Q: What does HSE06 on r2SCAN geometries give for an O atom (bonded to 4 In; 2.86 Å from the defect) at an O vacancy holding two H (charge +2; as one H on metal and a hydroxyl; the missing O was bonded to 2 In and 1 Zn; nearest metals Zn at 1.9 Å, In at 2.3 Å, In at 2.5 Å, Zn at 2.7 Å and In at 3.4 Å) in amorphous In-Zn-O with In:Zn = 5:1 (remark: such values missed their lab check; a learned potential made the glass)?
A: The ¹⁷O quadrupole coupling constant (C_Q) is 4.04 MHz.